First-principles data

When neutral V_Cd in CuCd2GaTe4 in I-42m is calculated with DFT (r2SCAN), the change of the net moment by a vacancy is 0.00 μB.
We ran DFT (r2SCAN) on neutral V_Ge in GeSi2O6 in C2/c and found that its change of the net moment by a vacancy is 0.00 μB.
When a neutral O vacancy in Cu3InO6 in R-3 is calculated with DFT (r2SCAN), the change of the net moment by a vacancy is 0.00 μB.
When a neutral V vacancy in orthorhombic CrVO4 in Cmcm is calculated with r2SCAN+U, the change of the net moment by a vacancy is 1 μB.